DFT results

## uncovered (111) face of copper, surface Cu atom (bonded to 9 Cu, and to O of the adsorbate; 0.1 Å above the adsorbate-free surface's top heavy atom; one of 2 alike) beside reacted SO2Cl2 (split into O2S (on Cu) and 2 × Cl (on Cu)), adsorbate coverage of 1.14 per nm²
PBEsol ΔSCF on r²SCAN+rVV10 geometries results
remark: its lab check passed, but had no case like this; other products may be lower
Cu 2p3/2 BE (vs. E_F, one-point calibration to experiment): 932.55 eV
ΔE_B(Cu 2p3/2) relative to the substrate line: -0.26 eV